Simulation summary

Task: estimate the revTPSS result for Nb3MoRu2 (P4/mmm) (uniaxial strain ε = -1.5% along [001]).
Answer: calculated band-gap energy 0.00 eV

Q: What does SevenNet-l3i5+D3(BJ) (machine-learned potential) give for Sr2PdH4 (I4/mmm) (remark: without LO-TO splitting)?
A: The highest Γ-point phonon frequency is 1724 cm⁻¹.

Q: What does r²SCAN+D3(BJ) give for C8H8BrNO2 (P21)?
A: The calculated band-gap energy is 2.62 eV.

Task: estimate the SevenNet-l3i5 (machine-learned potential) result for PdSn3P4 (I-42m) (remark: without LO-TO splitting).
Answer: highest Γ-point phonon frequency 281 cm⁻¹

Task: estimate the HSE06 result for stannite Cu2HgSiTe4 (I-42m) (at 3 GPa).
Answer: calculated band-gap energy 0.95 eV

Q: What does HSE06 give for SrCuSe2 (Cmcm) (under biaxial strain of +2.4% in the (001) plane)?
A: The density of states within about 0.2 eV of the Fermi energy is 0.088 states/eV per atom.

Q: What does r²SCAN+D3(BJ) give for VReS4 (Cm) (under 4 GPa pressure)?
A: The unit cell dimension a is 12.11 Å, the b lattice parameter is 3.129 Å, the lattice parameter c is 5.579 Å, the mass density is 6.332 g/cm3, the ⟨dNN⟩ is 2.331 Å and the average distance from the S site to its 3 nearest neighbors is 2.359 Å.

Task: estimate the PET-OMat-S (machine-learned potential) result for WPt4Ag3 (I4/mmm).
Answer: isotropic shear modulus μ (Hill approximation) 59.13 GPa, E_Hill 159.0 GPa, C11 228.5 GPa, C12 146.2 GPa, C13 140.8 GPa and C33 221.2 GPa

Task: estimate the rVV10+SOC result for RuF2Cl2 (Cmmm) (at the lattice parameters of RuF2Br2).
Answer: highest spin moment of any atom 1.493 μB and highest atom-resolved orbital moment mL in absolute value 0.034 μB

Q: What does PET-OMat-S (machine-learned potential) give for Fe3NiS6 (R-3)?
A: The atomic volume is 15.1 A^3/atom.

Task: estimate the LDA result for LaCrC2 (Amm2).
Answer: orbital magnetic moment of the most magnetic element -0.005 μB

Task: estimate the HSE06 result for AgGaSe2 (P42/m) (at the lattice parameters of AgAlSe2).
Answer: ⟨dNN⟩ 2.445 Å and average distance from the Ga site to its 4 nearest neighbors 2.427 Å

Q: What does evGW0@r²SCAN give for GaAl3BP5 (R3m) (under biaxial strain of -1% in the (10-10) plane)?
A: The calculated Eg^dir is 2.011 eV.

Task: estimate the rev-vdW-DF2 result for 2H-VS2 (shear strain of +3.6% between the [1-100] and [0001] directions).
Answer: ⟨dNN⟩ 2.347 Å, smallest first-neighbour distance of sulfur 2.346 Å and longest S–neighbour distance in the first coordination sphere 2.354 Å

Task: estimate the WC result for MgFe2Pd9 (I4/mmm).
Answer: density of states within about 0.4 eV of the Fermi energy 0.905 states/eV per atom, spin polarisation near the Fermi level -23.38 % and highest spin moment of any atom 3.293 μB

Task: estimate the PET-OMat-S (machine-learned potential) result for W4ReMo3Sn4 (Amm2).
Answer: formation energy from the elements 0.05 eV per atom